Calculated properties

With RPBE+U, we obtain for a two-dimensional (2D) nanosheet of Cr2ICl2Br3 (remark: doubtful: it includes the strain energy of another functional's geometry) an alloy formation energy referenced to the corresponding Cr2Cl3Br3 and Cr2I3Br3 sheets of -1.444 meV per atom. With DFT-r2SCAN, we obtain for a sheet of Cr2I2ClBr3 (remark: doubtful: the cell and its end members may not have kept one structure) an alloy formation energy referenced to the corresponding Cr2Cl3Br3 and Cr2I3Br3 sheets of 0.104 meV per atom.